CH3CCCCH3 adsorbed on Co/Si-terminated CoSi2(110) by optB88-vdW//rev-vdW-DF2 (remark: the same calculation in rev-vdW-DF2 missed its lab check) -> E_f (vs. CH4(g), H2(g)) 4.85 eV
CH3CH2CH2CH adsorbed on Al-terminated RuAl(100) by optB88-vdW//rev-vdW-DF2 (remark: the same calculation in rev-vdW-DF2 missed its lab check) -> E_f (vs. CH4(g), H2(g)) 2.75 eV
AlHI/Mo(110) by rev-vdW-DF2 (remark: this method missed its lab check; an adsorbate has partly split; some starts fell apart, so it may be short-lived) -> formation energy relative to Al(s) and HI(g) -3.17 eV
surface-bound Nb(CH3)2Cl on silicon-terminated NbSi2(10-12) by r2SCAN+rVV10//rev-vdW-DF2 (remark: the same calculation in rev-vdW-DF2 missed its lab check; the surface itself rearranges) -> ΔEf [Nb(s), CH4(g), HCl(g), H2(g) reference] -1.16 eV
RhF on Si-terminated RhSi(011) (MnP prototype, axes b < a < c) by optB88-vdW//rev-vdW-DF2 (remark: the same calculation in rev-vdW-DF2 missed its lab check; a bond is so stretched that an adsorbate may be little more than its pieces) -> formation energy referenced to solid Rh and gas-phase HF and H2 -0.21 eV
surface-bound Ta(CH3)2Cl on silicon-terminated TaSi2(10-12) by rev-vdW-DF2 (remark: this method missed its lab check; the surface itself rearranges) -> ΔEf [Ta(s), CH4(g), HCl(g), H2(g) reference] -0.55 eV
O-site F in amorphous In-Ga mixed oxide ([In]:[Ga] = 1:1), at an O site originally bonded to Ga at 1.82 Å, Ga at 2.01 Å, In at 2.16 Å, In at 2.20 Å, Fermi level at the conduction band minimum, against ½F2 and ½O2 by DFT-HSE06 (remark: a learned potential made the glass; not checked against measurements; one site in one model) -> formation energy at charge +1 -0.88 eV, formation energy at charge -1 1.15 eV
SiH3 adsorbed on Si-terminated tetragonal MoSi2(112) precovered with 4.0 N(CH3)2 per nm², 1.24 nm² cell by optB88-vdW//rev-vdW-DF2 (remark: the same calculation in rev-vdW-DF2 missed its lab check on clean surfaces; an adsorbed state may be short-lived) -> E_f (vs. SiH4(g), H2(g)) -0.36 eV, change in E_ads with respect to the pristine surface (positive = less strongly bound) 0.45 eV
CH2CNHCH/Co(0001) by RPBE//rev-vdW-DF2 (remark: the same calculation in rev-vdW-DF2 missed its lab check) -> ΔEf (vs. CH4(g), NH3(g), H2(g)) 5.37 eV
B2 adsorbed on Ni/Si-terminated NiSi(111) by rev-vdW-DF2 (remark: this method missed its lab check) -> E_f (vs. BH3(g), H2(g)) -1.26 eV
AlClI adsorbed on NiAl(110) exposing both Al and Ni atoms by r2SCAN+rVV10//rev-vdW-DF2 (remark: the same calculation in rev-vdW-DF2 missed its lab check; some starts fell apart, so it may be short-lived) -> ΔEf [Al(s), HCl(g), HI(g), H2(g) reference] -3.64 eV
SiClI* on Si-terminated C54-TiSi2(111) by optB88-vdW//rev-vdW-DF2 (remark: the same calculation in rev-vdW-DF2 missed its lab check; some starts fell apart, so it may be short-lived) -> formation energy referenced to gas-phase HCl, SiH4, HI and H2 -2.22 eV